First-principles data

thermal ALD of Rh on Rh(111) from Rh(acac)(CO)2, then Zn(C2H5)2, doses: 10 Pa for 2 s then 100 Pa for 10 s, with 5 s purges, acac: acetylacetonate by a mean-field microkinetic model on r2SCAN+rVV10//rev-vdW-DF2 (worse than guessing on published processes) (remark: this model missed its lab check; the model has no sink for the precursor's carbon, so any that stays limits growth; saturation is unsure, as dense layers rebuild the surface; the slab's lower magnetic state isn't used; the cycles deposit an excess of the co-reactant's metal, with solid C favoured; the co-reactant alone keeps depositing its own metal; the outcome rests on a by-product's vapour pressure, which is very unsure) -> net Rh growth per cycle (200 °C) 0.00 atoms/nm²